Simulation summary

At the MACE-MPA-0 (machine-learned potential) level, a (001)-oriented rutile NiF₂ surface (4.6 Å film) shows a surface energy γ of 1.38 J m⁻². At the SevenNet-l3i5 (machine-learned potential) level, orthorhombic ZrTiSi₄ (Amm2) shows an atomic volume of 15.5 Å³ per atom. According to rSCAN, cubic Si₄Ge₃C (P4̄3m) has a D(E) averaged from about 0.4 eV below to about 0.4 eV above EF of 0.059 states/eV per atom. At the DFT-PBEsol level, a neutral vacancy on the Ba sublattice in ThCr2Si2-type BaRh₂As₂ (25-atom cell) shows a D(E) averaged from about 0.4 eV below to about 0.4 eV above EF of 0.556 states/eV per atom. At the DFT (LDA) level, a La dopant on a Ba site (site 3 of 3) in hexagonal Ba₄Nb₂O₉ (P6₃/m) (1 in 8) (remark: doubtful: it includes the strain energy of another functional's geometry) shows a substitution energy of -0.60 eV. According to DFT-PBE, a neutral vacancy on the Ta sublattice in rhombohedral TaNbC₂ (R3̄m) (28-atom cell, from the pure elements) has a formation enthalpy of 4.04 eV. At the DFT (LDA) level, a (110)-oriented tetragonal NbP surface (I4₁md) (5.9 Å film) (remark: doubtful: it includes the strain energy of another functional's geometry) shows a surface energy γ of 2.61 J m⁻². According to HSE06@PBE, Li2ReCl6 (R-3) has a calculated bandgap of 2.70 eV.